Calculated properties

[r2SCAN+rVV10] ZrICl in Pm, monoclinic: density = 5.01 g/cm³, cohesive energy = 4.40 eV/atom
[r2SCAN+rVV10] CuRhTe₂ in P3̄m1, trigonal: density = 8.71 g/cm³, energy above competing phases = 107 meV/atom, cohesive energy = 3.99 eV/atom, states at Fermi level = 0.34 per eV per atom
[r2SCAN+rVV10] K₃AuS₃ in Immm, orthorhombic: density = 3.67 g/cm³, cohesive energy = 3.21 eV/atom
[DFT-r2SCAN] Li7Si2 in P-3m1: highest zone-centre line's slope with pressure = 12.94 cm⁻¹ per GPa, highest zone-centre line's Grüneisen parameter = 1.05, highest Raman-active line's slope with pressure = 12.94 cm⁻¹ per GPa, least Grüneisen parameter of a zone-centre line above 50 cm⁻¹ = 0.55, bulk modulus under hydrostatic pressure = 34 GPa
[r2SCAN+rVV10] Li₃MgTeCl₃ in R3m, rhombohedral: density = 2.43 g/cm³, cohesive energy = 3.36 eV/atom
[r2SCAN+rVV10] BeIn₂Te₄ in I4̄2m, tetragonal: formation energy = -0.43 eV/atom
[r2SCAN+rVV10] PbFCl-type BaHBr: density-of-states mass of the electrons = 0.53 mₑ, electron mass in the lightest direction = 0.44 mₑ, electron mass in the heaviest direction = 0.80 mₑ, electrons' distance to the next band at their edge = 1.15 eV, density-of-states mass of the holes = 1.40 mₑ, hole mass in the lightest direction = 0.53 mₑ
[DFT-HSE06] LiPbSeBr in P4/nmm, tetragonal: calculated band gap = 1.49 eV